KAgCd3S4 [Cm, No. 8] | DFT (r2SCAN) | calculated electronic band gap: 1.05 eV
BaSnF4 [P4/nmm, No. 129] | DFT (PBE) | E_form: -3.09 eV atom⁻¹